According to r²SCAN+rVV10, the polar Pca2₁ phase of ZrO$_{2}$ with 6.25 cat.% Er and compensating vacancies on 1.56% of O sites ((001) film, equibiaxial strain -2%, one SQS realization, cell contents Zr$_{30}$Er$_{2}$O$_{63}$) has a mean Bader charge on Er atoms of 2.19 e, a mean Bader charge on Zr atoms of 2.68 e and a mean Bader charge on O atoms of -1.35 e.
According to r²SCAN+rVV10, P42/nmc tetragonal HfO$_{2}$, Er on 18.8% of cation sites, compensating O vacancies on 4.69% of O sites (zero stress, one Hf$_{26}$Er$_{6}$O$_{61}$ special quasirandom structure (SQS)) (remark: the tetragonal cell is distorted, and is tetragonal only on average; nearer to cubic than to tetragonal) has a mean Bader charge on Er atoms of 2.23 e, a mean Bader charge on Hf atoms of 2.73 e and a mean Bader charge on O atoms of -1.38 e.
According to r²SCAN+rVV10, vacancy-compensated Er-doped Hf$_{0.5}$Zr$_{0.5}$O$_{2}$ (monoclinic, P21/c) with 12.5% Er on cation sites and 3.12% vacancies on O sites (zero stress, one Hf$_{14}$Zr$_{14}$Er$_{4}$O$_{62}$ special quasirandom structure (SQS)) has a mean Bader charge on Er atoms of 2.21 e, a mean Bader charge on Hf atoms of 2.71 e, a mean Bader charge on Zr atoms of 2.68 e and a mean Bader charge on O atoms of -1.36 e.
According to r²SCAN+rVV10, monoclinic (P21/c) ZrO2 with Er on 12.5% of the cation sites and compensating vacancies on 3.12% of the O sites (stress-free, one quasi-random Zr28Er4O62 cell) has a mean Bader charge on Er atoms of 2.21 e, a mean Bader charge on Zr atoms of 2.67 e and a mean Bader charge on O atoms of -1.35 e.
At the r²SCAN+rVV10 level, the polar Pca2₁ phase of ZrO$_{2}$ with 18.8 cat.% Er and compensating vacancies on 4.69% of O sites (zero stress, one Zr$_{26}$Er$_{6}$O$_{61}$ special quasirandom structure (SQS)) (remark: the polar phase is strongly distorted; a more distorted form of the stress-free polar phase is lower) shows a mean Bader charge on Er atoms of 2.20 e, a mean Bader charge on Zr atoms of 2.68 e and a mean Bader charge on O atoms of -1.36 e.
At the r²SCAN+rVV10 level, tetragonal (P42/nmc) Hf0.5Zr0.5O2 with Er on 6.25% of the cation sites and compensating vacancies on 1.56% of the O sites (stress-free, one quasi-random Hf15Zr15Er2O63 cell) shows a mean Bader charge on Er atoms of 2.23 e, a mean Bader charge on Hf atoms of 2.73 e, a mean Bader charge on Zr atoms of 2.70 e and a mean Bader charge on O atoms of -1.36 e.
At the r²SCAN+rVV10 level, the polar Pca2₁ phase of Hf$_{0.5}$Zr$_{0.5}$O$_{2}$ with 6.25 cat.% Er and compensating vacancies on 1.56% of O sites ((001) film, equibiaxial strain -2%, one SQS realization, cell contents Hf$_{15}$Zr$_{15}$Er$_{2}$O$_{63}$) shows a mean Bader charge on Er atoms of 2.19 e, a mean Bader charge on Hf atoms of 2.72 e, a mean Bader charge on Zr atoms of 2.68 e and a mean Bader charge on O atoms of -1.36 e.